hybrid DFT (HSE06) gives a vacancy of Ga in beta-Ga2O3 [C2/m] (charge +2, spin 3/2, on the Ga site with 4 O at a mean 1.84 Å, about C1 symmetry, nucleus: Ga with 6 O at 1.90 to 2.11 Å, 1.98 Å from the atom with the most spin) (remark: a lower, rearranged state exists; the state is in doubt; the ground state is unsure) a ⁶⁹Ga nuclear quadrupole coupling eQV_zz/h of 17.8 MHz, an asymmetry parameter η of 0.18, a site spin magnetisation (Voronoi-cell integration) of -0.007 electrons, a l = 0 projected spin population in the atom's PAW sphere of -0.005 electrons, a N_p↑ − N_p↓ in the atom's PAW sphere of -0.008 electrons and a N_d↑ − N_d↓ in the atom's PAW sphere of 0.001 electrons.
r2SCAN with HSE06 band edges gives the Cu interstitial in orthorhombic ZrO2 [No. 29] (in the growth that favours it most, with chemical potentials relative to the elements of 0 eV for Cu) (remark: a lower state may be missing; not checked against measurements) a formation energy at the VBM for charge state +3 of -2.55 eV, a formation energy at the VBM for charge state +2 of -1.74 eV, a formation energy at the VBM for charge state +1 of 0.28 eV, a formation energy at the VBM for charge state 0 of 4.94 eV, a formation energy at the VBM for charge state -1 of 9.09 eV and a formation energy for E_F in the middle of the band gap of 3.03 eV.
r2SCAN ΔSCF on r2SCAN+rVV10 geometries predicts that a surface O atom (bonded to H and 2 Al, and to Hf of the adsorbate; donating an H bond to N; level with the adsorbate-free surface's top heavy atom) beside the adsorbed product of the step O-H* + O-Hf(NEtMe)3* → (O)2Hf(NEtMe)2* + HNEtMe (earlier: Hf(NEtMe)4 binds at O-H and loses NEtMe as HNEtMe) on hydroxylated α-Al2O3(0001), with 15.3 bridging OH per nm² (coverage 0.73 per nm²) (remark: its lab check passed, but had no case like this; the product may have lower forms) has an O 1s BE (vs. E_vac of the adsorbate-free surface, one-point calibration to experiment) of 535.87 eV, an oxygen 1s core-electron binding energy shift (ΔCEBE) from the same level in the substrate of 1.63 eV, an initial-state contribution to the O 1s core-level shift relative to the substrate peak of 1.29 eV and a final-state relaxation term in BE(O 1s) − BE(substrate O 1s) of 0.34 eV.
rev-vdW-DF2 gives SiBr4 bound to the silicon-terminated (10-11) face of hexagonal-phase MoSi2 (remark: this method missed its lab check on binding energies) a ΔG_ads (harmonic approximation, 200 °C, 10 Pa) of 0.74 eV, a ΔG_ads (harmonic approximation, 300 °C, 10 Pa) of 1.00 eV and a ΔG_ads (harmonic approximation, 400 °C, 10 Pa) of 1.24 eV.
ωB97M-V/SMD//B3LYP-D4 predicts that aqueous hydrolysis of the Si–O bond in the Al silicate model cluster Si(OH)3-OAl(OH)2(H2O) with the assistance of H3PO4 (3 further explicit waters, etchant at 1 mol/L, an alternative to the lowest path found, associative path) (remark: this method missed its lab check; the metal has fewer neighbors than in many solids, so may react far more easily than its film; the metal may hold too few waters; forms with a further bridge, which can be much lower, were left out) has a Gibbs free energy of activation ΔG‡ at 25 °C for the greatest climb from the reactants or any previously reached minimum of 77.8 kJ/mol.
r2SCAN-D4//ωB97X-D3(BJ) predicts that the gas-phase dissociation BBr3(py) → BBr3 + pyridine (py: pyridine) (remark: not checked against measurements) has a 0 K bond dissociation energy of 1.20 eV.
r2SCAN+rVV10 gives a pseudomorphic Nb overlayer on clean ZrN(100) (3 monolayers) a work function Φ of 3.70 eV, a shortest distance between the first layer and substrate N atoms of 2.21 Å, an atoms-in-molecules (AIM) charge per atom of the first layer of 0.17 e, an abs(μ_spin) per atom (Hirshfeld, top layer) of 0.00 Bohr magnetons and a top-layer ε_d relative to E_F of 0.64 eV.
harmonic transition-state theory on r2SCAN+rVV10//rev-vdW-DF2 gives CNH2* → CNH* + H* on the Al-terminated Al3Ta(110) surface (remark: the same calculation in rev-vdW-DF2 missed its lab check on barriers; a lower minimum than the products' lies just after the saddle) a log10(k_rev/s⁻¹) at 300 °C, per site at unit coverages of 5.7.
DD-r2SCAN predicts that a Cd atom occupying a Ga lattice site in α-GaN (net spin 1 μB at charge 0 and 0 μB at charge -1) (remark: such values missed their lab check) has a 1D effective phonon energy ħΩ, charge 0, 0/-1 CCD of 31 meV, a structural relaxation energy of the q = -1 state from the atomic positions of the q = 0 state of 0.50 eV, a mean number of phonons emitted (Huang–Rhys factor) on relaxing in charge state -1 from the charge 0 geometry of 11, a 1D effective phonon energy ħΩ, charge -1, 0/-1 CCD of 39 meV and an emission linewidth at 0 K for electron capture by the 0 charge state of 0.40 eV.
r2SCAN-D4//ωB97X-D3(BJ) gives the gas-phase ion-pair formation e⁻ + HfCl2Br → HfClBr⁺ + Cl⁻ + e⁻ (remark: not checked against measurements) a 0 K thermochemical threshold energy of 9.13 eV.
ωB97M-V/SMD//B3LYP-D4 with 12 explicit outer waters predicts that the aqueous equilibrium [Sn(H2O)5]²⁺ + C2H4NO2⁻ ⇌ [Sn(C2H4NO2)(H2O)2]⁺ + 3 H2O (ligand, in any protonation state: glycinate) (remark: this method missed its lab check; the method's mean absolute error on like measurements is 1.8 log units) has a common logarithm of the equilibrium binding constant at 25 °C of 5.7 and a Δ_rG° at 25 °C of -32.7 kJ/mol.
transition-state theory on ωB97M-V//PBE0-D3(BJ) predicts that the gas-phase reaction In(OiPr)3 + H2S → In(OiPr)2(SH) + iPrOH (remark: not checked against measurements; the reactants first form a complex; the barrier from the reactants' complex may be much higher) has a lg(k′/s⁻¹) at 200 °C and 100 Pa coreactant partial pressure, pseudo-first-order of 6.5, a lg(k′/s⁻¹) at 300 °C and 100 Pa coreactant partial pressure, pseudo-first-order of 5.8 and a lg(k′/s⁻¹) at 400 °C and 100 Pa coreactant partial pressure, pseudo-first-order of 5.3.
hybrid DFT (HSE06) gives P on N's site in Ta3N5 [Cmcm] (on the 8f site with 4 Ta neighbours at a mean 2.12 Å) (remark: a further charge may be stable) a highest stable charge state of 6 e and a lowest stable defect charge state of 0.00 e.
optB88-vdW//r2SCAN+rVV10 gives the reaction [C4H9S]* + Ru(tmm)(CO)3 → [C4H9S]Ru(tmm)(CO)2* + CO (Ru(tmm)(CO)3 = tricarbonyl(trimethylenemethane)ruthenium) at a full inhibitor layer of butanethiol (bound by BuSH + OH* → C4H9S* + H2O; 3.8 per nm²), less one molecule per cell, on model ruthenium native oxide, disordered RuO2 on Ru(0001), OH density 3.8 per nm² (1.57 nm² cell) (remark: not checked against measurements; its electronic state is in doubt; one patch of a glass that a learned potential made; the reference layer relaxed to a lower form) a reaction energy to the adsorbed products, relative to the separated reactants of 0.44 eV and an overall energy change of reaction from isolated reactants to isolated products of 0.76 eV.
rev-vdW-DF2 predicts that Ni(cyclo[CCHCHCHCH])Cp adsorbed on Ni(111) (remark: this method missed its lab check) has a formation energy with Ni(s), CH4(g) and H2(g) as reference states of 9.84 eV.
binary-encounter-Bethe (BEB) theory on Hartree-Fock orbitals with an ωB97M-V threshold gives gaseous SnH2Cl (name: chlorodihydridotin) a total electron ionization (EI) cross-section maximum of 8.15 Å².
hybrid DFT (HSE06) gives an As atom occupying an O lattice site in C-type Dy2O3 (with the pure elements as reservoirs) (remark: an unsure finite-size correction; the guest's 4f shell is frozen; not checked against measurements) a formation energy at the VBM for charge state +5 of -3.45 eV.
rev-vdW-DF2 predicts that one Au atom on free-standing monolayer 1H-TaS2 with two S vacancies, one in each face and as close as they can be (where it lands) (remark: the same calculation in r2SCAN+rVV10 missed its lab check) has an absolute out-of-plane displacement from the sheet mid-plane of 1.51 Å.
r2SCAN ΔSCF on r2SCAN+rVV10 geometries predicts that an N atom (in C11H24N3Zr; bonded to 2 C and Zr; N-C 1.44 to 1.45 Å, N-Zr 2.04 Å) of reacted ZrCp(NMe2)3 (turned into C11H24N3Zr (with H from the slab, on O)) on amorphous SiO2 with 4.1 OH per nm² (coverage 0.69 per nm²) (remark: its lab check passed, but had no case like this; one small patch, and a learned potential made the glass; the surface is metastable, as it has a lower form; other products may be lower) has a N 1s BE (vs. E_vac of the adsorbate-free surface, one-point calibration to experiment) of 402.98 eV.
r2SCAN molecular dynamics predicts that one impact of a neutral 25 eV Ar atom on rearranged amorphous Si3N4 with NH2 and NH groups (incident along the normal, aimed at a point 0.1 Å from the highest Si atom, on a line that passes 0.60 Å from H 0.7 Å above the top and 0.66 Å from N at the top, slab at 0 K) (remark: not checked against measurements; a longer run might end differently; one trajectory, not a mean; a learned potential made the glass) has a number of the slab's bonds left broken (between the atoms that remain, after relaxing) of 4 and a number of new bonds in the slab (between the atoms that remain, after relaxing) of 5.
RPBE on rescaled r2SCAN geometries predicts that C trapped at a vacancy of Al in AuAl2 [Fm-3m] (C next to 4 Al and 1 Au, host Au displaced off the lattice sites) (remark: not checked against measurements) has a ZPE-uncorrected E_bind(C_i–vacancy) with attraction taken as positive of 1.16 eV and a zero-point-corrected vacancy binding energy E_bind of interstitial C (ZPE from r2SCAN, positive when binding is favorable) of 1.17 eV.
hybrid DFT (HSE06) predicts that the O-site N dopant in amorphous InGaZnO (In/Ga/Zn = 2/1/2) (at an O site originally bonded to Ga at 1.94 Å, Zn at 1.98 Å, Zn at 1.99 Å, In at 2.22 Å) (remark: a learned potential made the glass; not checked against measurements, and a related check on crystals missed; one site in one model) has an energy of the oxygen vacancy filling reaction with half a molecule of N2 (defect charge 0 unfilled and -1 filled, Fermi level at the conduction band minimum, negative if favoured) of -0.19 eV and an energy of the oxygen vacancy filling reaction with half a molecule of N2 (defect charge +2 unfilled and -1 filled, Fermi level at the conduction band minimum, negative if favoured) of -0.33 eV.
DFT (r2SCAN) predicts that an O atom (bonded to 3 In and 1 Zn; 2.62 Å from the defect) at interstitial H (charge -1; as H on metal; nearest metals Zn at 1.7 Å, In at 2.0 Å, Zn at 2.7 Å, In at 2.8 Å and In at 3.2 Å) in amorphous In-Zn mixed oxide with a molar In-to-Zn ratio of 2:1 (remark: not checked against measurements; a learned potential made the glass; usually not the lowest form at this charge; without the cell's charged background, about 0.2 eV higher per unit of positive charge; with the core hole its sign may differ) has an O 1s XPS binding energy shift (initial-state approximation) referenced to the mean of all O sites in the defect-free film of -0.18 eV and an initial-state contribution to the O 1s binding energy shift, referenced to the same atom with no defect present of -0.03 eV.
r2SCAN-D4//PBE0-D3(BJ) gives the gas-phase reaction AsF3 + NH3 → AsF2(NH2) + HF (remark: not checked against measurements; the saddle lies below the separated products; the barrier from the reactants' complex may be much higher) a one-step activation enthalpy at 298 K relative to the separated reactants of 43.6 kJ/mol.